V4Rh (C2/m) | r²SCAN+SOC | density of states within about 0.2 eV of the Fermi energy: 0.784 states/eV per atom